Q: What does ωB97M-V/SMD//B3LYP-D4 give for the aqueous cleavage of the Si-N bond of Si(NH2)3-N(SiH3)2 (a cluster model of silicon nitride) by HF2⁻ with NH4⁺ (3 further explicit waters, etchant at 1 mol/L, its parts already together, associative path) (remark: this method missed its lab check)?
A: The Gibbs energy ΔG at 25 °C of the third intermediate (an adduct) referenced to infinitely separated reactants is -55.7 kJ/mol, the free-energy change at 25 °C on going from the separated reactants to the fourth transition state (in which Si–N breaks and H is transferred) is 27.0 kJ/mol and the relative free energy of the product complex (PC) at 25 °C, with the sum of the isolated reactants set to zero is -71.3 kJ/mol.

Q: What does ωB97M-V//ωB97X-D3(BJ) give for the gas-phase dissociative electron attachment e⁻ + YCl3(SMe2) → YCl2(SMe2)⁻ (as loosely held pieces) + Cl (remark: not checked against measurements; a ground state's spin is unsure)?
A: The 0 K thermochemical threshold energy is 4.80 eV.

Task: estimate the r2SCAN+rVV10 result for the etch step (*O)SiF3 + ClF3(g) → *OClF2 + SiF4(g) (ClF3 breaking the last Si-O back bond; once the site has reacted with 1 HF) on a-SiO$_{2}$ (4.1 F/nm²) (initial d(Si-F) = 1.56, 1.57, 1.57 Å and d(Si-O) = 1.61 Å at the reacting Si, 1.61 Å bond broken, cell area 1.45 nm²) (remark: one patch of a glass that a learned potential made; one site of one small amorphous model; other bonds change too; the surface is metastable, as it has a lower form).
Answer: ZPE correction to the reaction energy (separated reactants → separated products) 0.00 eV

Task: estimate the LAK ΔSCF on r2SCAN geometries result for a Ga atom (with a share of the trapped electrons; neighbours O at 1.86, 1.99, 2.03 and 2.07 Å; nearest metal Ga at 2.61 Å; 1.84 Å from the defect) at an O vacancy (charge 0; the missing O was bonded to 3 Ga; nearest metals Ga at 1.6 Å, Ga at 1.8 Å, Ga at 2.4 Å, Zn at 2.7 Å and Ga at 3.5 Å) in amorphous multicomponent oxide with In, Ga and Zn cations in a mole ratio of 1:2:1 (remark: not checked against measurements; a learned potential made the glass).
Answer: Ga 2p binding energy relative to the average for gallium in the defect-free film -0.30 eV

Task: estimate the r2SCAN-D4//ωB97X-D3(BJ) result for the gas-phase reaction CH3CH2SH + Si(OH)3(Si(OH)3) → SiH(OH)3 + Si(OH)3(SCH2CH3) (second reactant: a molecular model of an oxygen vacancy, which is an Si-Si bond; surface modeled: silica) (remark: not checked against measurements).
Answer: enthalpy change from reactants to products at 298 K -81.3 kJ/mol

Q: What does ωB97M-V/SMD//B3LYP-D4 give for the aqueous cleavage of the Si-O bond of Si(OH)3-OGe(OH)3 (a cluster model of SiGe's oxide) by water (helped by H3PO4) (plus 3 explicit H2O, etchant conc. 1 M, proceeding associatively) (remark: this method missed its lab check)?
A: The overall free-energy barrier ΔG‡ (25 °C, largest climb from the reactants or any earlier minimum) is 74.9 kJ/mol, the log10(k$_{Eyring}$/s⁻¹) per bond at 25 °C with 1 mol/L etchant is -0.3 and the log k$_{2}$ (Eyring, per bond, k$_{2}$ in M⁻¹ s⁻¹, 25 °C, infinite dilution) is -0.3.

Task: estimate the optB88-vdW//rev-vdW-DF2 result for cyclo[CH(O)CH$_{2}$CHCHCHCH$_{2}$CH$_{2}$CH]* + O* → cyclo[CH(O)CH$_{2}$CHCHCHCHCH$_{2}$CH]* + OH* on Cu(111) (remark: not checked against measurements).
Answer: Δ$_{r}$E for separately adsorbed species -0.42 eV

Q: What does ωB97M-V/SMD//B3LYP-D4 give for the intermediate in the aqueous cleavage of the Si-N bond of SiH(OH)2-NHSiH3 (a cluster model of silicon nitride) by HF (3 further explicit waters, etchant at 1 mol/L, associative path; at this point: adduct)?
A: The Wiberg index of the scissile Si–N bond to the leaving group is 0.37, the IAO charge on the central Si atom is 1.66 e, the net atomic charge of the leaving N from IAO population analysis is -0.95 e and the Wiberg bond order of the new Si–F bond is 0.51.

Task: estimate the RPBE result for the (30-31) twin boundary of WC-structured TaN (remark: not checked against measurements; the cut leaves faces that lie above the crystal's plain ones).
Answer: work of separation per unit area 3.13 J/m2

Task: estimate the r2SCAN result for amorphous indium zinc oxide (In:Zn = 1:3 in atomic ratio) with interstitial hydrogen (153-atom supercell, sample 1, E$_{F}$ at the CBM, referenced to ½H$_{2}$) (remark: a learned potential made the glass; not checked against measurements).
Answer: lowest defect formation energy over all sites, charge state +1 -1.33 eV and energy of formation at the most favourable site (charge -1, only the hydride included at -1) 1.22 eV

Q: What does LAK on r2SCAN geometries give for Si3Ge (P-4m2) with Bi on 2.08% of the Ge sites (2.5×10²⁰ cm⁻³) (ordered alloy, periodic array of neutral dopants, at the undoped r2SCAN lattice, no spin-orbit coupling) (remark: the same calculation in HSE06 missed its lab check)?
A: The computed host band gap change from the same number of free electrons alone (jellium countercharge, no dopant atoms) is 0.002 eV.

Q: What does scalar-relativistic r2SCAN give for the isolated neutral Ne–Cu diatomic system (most stable electronic state found, E = 0 for the dissociated atoms) (remark: not checked against measurements)?
A: The V(r = 0.15 Å) is 9820.2 eV, the V(r = 0.2 Å) is 5585.8 eV, the V(r = 0.25 Å) is 3526.8 eV, the V(r = 0.3 Å) is 2370.6 eV, the V(r = 0.35 Å) is 1592.1 eV and the V(r = 0.4 Å) is 1093.3 eV.